DFT results

[HSE06] BaAg₂TiF₈ (P2/m), at 8 GPa: calculated lowest direct bandgap = 3.549 eV